At the r2SCAN+rVV10 level, indium niobium telluride (InNb3Te3) (P21/m, no. 11) shows a Fermi-level DOS projected onto In 5s orbitals (per eV per In atom) of 0.082, a Fermi-level DOS projected onto In 5p orbitals (per eV per In atom) of 0.11, a Fermi-level DOS projected onto Nb 4d orbitals (per eV per Nb atom) of 0.64, a Fermi-level DOS projected onto Te 5s orbitals (per eV per Te atom) of 0.006 and a Fermi-level DOS projected onto Te 5p orbitals (per eV per Te atom) of 0.17.